At the r²SCAN+rVV10 with HSE06 band edges level, Ho_In in In2Se2S (space group I4_1md, #109) shows a full width at half maximum of the emission band at 300 K for hole capture at charge -2 of 0.44 eV.
According to r²SCAN with HSE06 band edges, O_i in tetragonal rutile SnO2 has a luminescence band width at 300 K for capture of an electron by the defect with charge +1 of 0.61 eV.